DFT results

gaseous [WH5]2 | PBE0-D3(BJ) | d_min(W-H), central atom to ligand: 1.691 Å | maximum W-H distance between the central atom and its ligands: 2.144 Å | IAO atomic charge at the W centre: 0.69 e | QTAIM charge on the central W: 1.55 e | separation of the two central atoms: 2.404 Å
gaseous WH5⁺, triplet, rearranged, cation of: tungsten pentahydride | ωB97X-D3(BJ) | shortest W–H interatomic distance: 1.672 Å
gaseous WH2F4⁺, doublet, rearranged, cation of: tetrafluorodihydridotungsten | ωB97X-D3(BJ) | shortest W–H interatomic distance: 2.217 Å | shortest W–F interatomic distance: 1.796 Å